Calculated properties

monoclinic PtCo7Si3Ge (Pm), neutral interstitial boron (B_i), 24-atom cell, chemical potentials of the pure elements by DFT-r2SCAN => formation energy 1.04 eV
tetragonal LiYS2 (I41/amd) by r²SCAN+rVV10 => volume 20.3 Å³/atom
Ca2ZnGa3Al4 (P-4m2), Sn substituting for Ga (4-fold site), 1 in 12 by SevenNet-l3i5 (machine-learned potential) => substitution energy 0.29 eV
rhombohedral ordered Rb2S0.5Te0.5 (R-3m) by DFT-PBEsol => bulk modulus 15 GPa
Ga4AlSb5 (I-4m2), (100) surface, 6.5 Å film by HISS => theoretical smallest direct gap 1.033 eV; vs observed: Al0.2Ga0.8Sb (alloy, F-43m): band gap = 0.94 eV (300 K, cast ingot, p-type 8.6e17 to 2.8e18 cm-3, optical)
delta-Pd2Al3 (P-3m1), (10-10) facet, 10.9 Å thick film by DFT-r2SCAN => work function 4.61 eV
cubic Zr3V3C (Fd-3m), bismuth substitutional on vanadium (Bi_V) (site 2 of 2), 1 out of 12 by DFT-r2SCAN => lattice constant a 12.30 Å, mean distance from the doped site to its 6 nearest neighbours 2.798 Å, change in volume per atom 2.189 %
rhombohedral Sb2Se2Te (R-3m), sulfur substitutional on tellurium (S_Te), 1 out of 7 by r²SCAN+D3(BJ) => lattice constant a 4.093 Å, lattice constant c 29.39 Å, mean distance from the doped site to its 6 nearest neighbours 3.005 Å, change in volume per atom -1.323 %
monoclinic PdAu2Zn6 (C2/m), (100) facet, 8.3 Å thick film by DFT-HSE06 (remark: doubtful) => work function 4.10 eV
L12 NbRu3 (Pm-3m), palladium substitutional on niobium (Pd_Nb), 1 out of 8 by PET-OMAD-S (machine-learned potential) => substitution energy 1.96 eV
monoclinic PtSeS (P2/m) by r²SCAN+D3(BJ) => formation energy -0.47 eV/atom
triclinic Al4GaN3As2 (P1) by PBE0 (remark: doubtful: it includes the strain energy of another functional's geometry) => energy of mixing from Al5N3As2 and Ga5N3As2 in the C2 structure 16.60 meV/atom
monoclinic Sc2Zr2O7 (C2/m), (110) facet, 15.8 Å thick film by DFT-r2SCAN => electron affinity 2.74 eV
CaBi2HfO6 (R3), Hg substituting for Bi (site 2 of 2), 1 in 6 by DFT-r2SCAN => substitution energy 3.08 eV
D022 Pd3In, titanium substitutional on indium (Ti_In), 1 out of 8 by rMS-RPBEl (remark: doubtful: it includes the strain energy of another functional's geometry) => substitution energy -0.66 eV
tetragonal NbWO4 (I41md), (110) facet, 4.9 Å thick film by DFT-r2SCAN => work function 4.89 eV